Crystal, Space group, Theory, net magnetization [Bohr magnetons per atom]
ZrGe2, "Cmcm, no. 63", HSE06, 0.00
Ca2AlTaO6, P21/c, HSE06, 0.00